Simulation summary

Q: What does DFT (LDA) give for a 2D form of MgCdICl3 (remark: doubtful: it includes the strain energy of another functional's geometry)?
A: The mixing enthalpy ΔH_mix with respect to MgCdCl4 and MgCdI4 in the same 2D structure is 1.556 meV/atom.

Q: What does PET-MAD-S 1.6 (machine-learned potential) give for a sheet of MgCdI3Cl?
A: The mixing enthalpy ΔH_mix with respect to MgCdCl4 and MgCdI4 in the same 2D structure is 6.909 meV/atom.